r2SCAN run on Ga1 La3 Ni8 [R3m, no. 160] finished: interband part of Im ε(ω) at a photon energy of 0.5 eV = 59, interband part of Im ε(ω) at a photon energy of 0.75 eV = 38, interband part of Im ε(ω) at a photon energy of 1 eV = 43, interband part of Im ε(ω) at a photon energy of 1.25 eV = 39, interband part of Im ε(ω) at a photon energy of 1.5 eV = 29, interband part of Im ε(ω) at a photon energy of 2 eV = 26